First-principles data

Pb3FeSn12Te16 [R3m, No. 160]
functional: r2SCAN+rVV10
atomic volume: 32 A^3/atom

SiAs2Te4 [R-3m, No. 166]
functional: rev-vdW-DF2
atomic volume: 27 A^3/atom